Ru (P6₃/mmc, no. 194), C_i–P_Ru defect pair, supercell of 96 sites, d_pair = 1.74 Å, no host neighbors in common, CN(C–Ru) = 4 by r2SCAN (remark: not checked against measurements; the interaction reaches far, so further shells and periodic images may matter) → binding energy (positive if they attract) 0.390 eV